First-principles data

CsNaPuF6 in P-31c | r2SCAN+U | 2p-projected electron count per F site in the occupied bands: 5.6 | occupied F 2p band centre relative to the VBM: -2.94 eV
TaMn4Rh in F-43m | r²SCAN | magnetic moment: 0.0 μB per atom
UO2At in Cmcm | r2SCAN+rVV10 | V/N: 24 Å³ per atom
CaYAgTe3 in C2/m | r2SCAN+rVV10 | electron band mass: 0.36 m0
In2Cr2F7 in Cmmm | r2SCAN+U | ΔEf: -2.4 eV atom⁻¹
Ra3CoNb2O9 in P-3m1 | r2SCAN+U | spacing between the uppermost valence band and the next one of like spin: 0.01 eV
Sr4Pd5PtP6 in Immm | r²SCAN | density of states at the Fermi energy: 0.31 per eV per atom
GeP3 in R-3m | r²SCAN | density of states at the Fermi energy: 0.20 per eV per atom
AgMnPdO4 in Imma | r2SCAN+U shifted to the HSE06 gap | index of refraction along a at a wavelength of 589 nm: 3.73 | b-axis refractive index at 589 nm: 3.63 | refractive index along the c axis at 589 nm: 3.37
ScCo2NiC in P4/mmm | r²SCAN | magnetic moment: 0.6 μB per atom
Co2PdP in Cmcm | r²SCAN | compression modulus: 195 GPa
CsAlS3 in Cc | r2SCAN+rVV10 | electron band mass: 2.70 m0